{"compound": "IGZO", "space_group": "P2/m", "system": "W–Mg defect pair (W_In–Mg_Zn), Ga and Zn ordered in rows, charge +3, on the In site with 6 O at 2.15 to 2.21 Å, atom: W with 6 O at 1.87 to 2.05 Å, part of the defect", "method": "r²SCAN ΔSCF", "remark": "such values missed their lab check, which had only other elements", "initial-state part of the W 4f shift (relative to W on Ga's site at charge +3) [eV]": -0.18}
{"compound": "a-Si₃N₄ with an areal density of 4.3 per nm² for NH₂ and 4.3 per nm² for NH", "system": "reaction N-[C3H7Cl2Si]* + MoO2Cl2 → N-MoOCl2(O[C3H7Cl2Si])* at a full inhibitor layer of trichloro(propyl)silane (bound by Si(nPr)Cl3 + H* → SiC3H7Cl2* + HCl; 2.6 per nm²), A = 1.16 nm², P = 10 Pa", "method": "transition-state theory on HSE06-D3(BJ)//r²SCAN+rVV10", "remark": "not checked against measurements; its edge-sharing tetrahedra may be unusually reactive; one patch of a glass that a learned potential made; the product can fall back, so it assumes a further step that takes 1 s; the slab has a lower form; the top may be a constrained point on the way into the layer; with estimated vibrations", "log10 of the net rate per site in s⁻¹, ignoring competing reactions (250 °C)": -18.7, "log10 of the net rate per site in s⁻¹, ignoring competing reactions (400 °C)": -14.6, "log10 of the net rate per site in s⁻¹, ignoring competing reactions (550 °C)": -12.5}
{"compound": "gas-phase dissociative electron attachment e⁻ + CoEt(CO)3 → Co(CO)3 + C2H5⁻", "method": "ωB97M-V//ωB97X-D3(BJ)", "remark": "not checked against measurements; the double hybrid and the other functionals disagree", "thermochemical threshold energy at 0 K [eV]": 1.92}
{"compound": "N_Ti defect at a depth of 4.6 Å in Si/Ti-terminated C54-TiSi₂(131)", "system": "a < b < c setting, N relaxes off-site", "method": "rev-vdW-DF2", "remark": "this method missed its lab check on pure metals", "substitution energy (N taken from gaseous NH3 minus 3/2 H2, Ti returned to solid Ti) [eV]": 4.22}
{"compound": "initially bare InP(110) surface at HCl coverage of 6.1 nm⁻²", "system": "1.47 nm² slab cell", "method": "r²SCAN+rVV10", "remark": "a rebuilt layer, which a real surface needn't reach; from a provisional projection", "mean ICOHP of the intact back bonds to In before the modification (surface P bonded to 1 H of the added atoms) [eV]": -4.69, "mean ICOHP of the intact back bonds to In after the modification (surface P bonded to 1 H of the added atoms) [eV]": -4.48}
{"compound": "gas-phase reaction TiH(NMe2)3 → Ti(NMe2)3 + H", "method": "a collision-limit estimate on ωB97M-V//PBE0-D3(BJ)", "remark": "not checked against measurements", "log10 of an upper bound on the high-pressure rate constant in s⁻¹ (200 °C)": -14.0, "log10 of an upper bound on the high-pressure rate constant in s⁻¹ (300 °C)": -8.7, "log10 of an upper bound on the high-pressure rate constant in s⁻¹ (400 °C)": -4.9}
{"compound": "isolated neutral Rb–Lu atom pair", "system": "spin treatment: unrestricted, state: lowest found", "method": "scalar-relativistic r²SCAN", "expectation value of S² (2.4 Å apart)": 2.07, "expectation value of S² (2.6 Å apart)": 2.09, "expectation value of S² (2.8 Å apart)": 2.11, "expectation value of S² (3 Å apart)": 2.13, "expectation value of S² (3.25 Å apart)": 2.14}
{"compound": "Cu(111) with adsorbed OC(O)CFO", "method": "rev-vdW-DF2", "shortest bond from adsorbate O to surface Cu [Å]": 2.01, "longest O-C bond length within the adsorbate [Å]": 1.26, "C-C bond length within the adsorbate [Å]": 1.52, "C-F bond length within the adsorbate [Å]": 1.36}
{"compound": "amorphous multicomponent oxide with In, Ga and Zn cations in a mole ratio of 3:1:2", "system": "H atom (neighbours In at 1.85 Å (which has 4 O), In at 1.99 Å (5 O); nearest O at 2.75 and 2.79 Å) at an O vacancy holding one H (charge +1; as H on metal; the missing O was bonded to 2 In, 1 Ga and 1 Zn; nearest metals In at 2.0 Å, In at 2.2 Å, Ga at 2.3 Å, Zn at 2.9 Å and Ga at 3.3 Å)", "method": "HSE06 on r²SCAN geometries", "remark": "such values missed their lab check, which had only other elements; a learned potential made the glass", "quadrupole coupling C_Q of ²H [MHz]": 0.059, "field-gradient asymmetry η": 0.22}
{"compound": "antipolar orthorhombic (Pbca) Hf₀.₅Zr₀.₅O₂ doped with 18.8 cat.% Fe, charge-compensated by oxygen vacancies on 4.69% of the O sites", "system": "fully relaxed, single Hf₁₃Zr₁₃Fe₆O₆₁ SQS", "method": "r2SCAN", "remark": "not checked against measurements", "energy relative to the polar Pca21 phase [meV per formula unit]": -8.7}
{"compound": "reaction Sc(Me-amd)* → Sc(CH3NC(CH3)NCH2)* + H* on Al/Sc-terminated Al3Sc(111)", "system": "Me-amd: N,N'-dimethylacetamidinate", "method": "rev-vdW-DF2", "remark": "this method puts whole depositions too far uphill", "reaction energy (each species adsorbed separately) [eV]": 0.07}
{"compound": "the aqueous half-reaction [RuOF5]⁻ + 2 H⁺ + 2 e⁻ ⇌ [RuF5(H2O)]⁻", "method": "r²SCAN-D4/SMD//B3LYP-D4 with 12 explicit outer waters", "remark": "the method's mean absolute error on like measurements is 0.30 V; a closed shell was kept, though an open one is lower", "standard reduction potential vs SHE [V]": 1.60}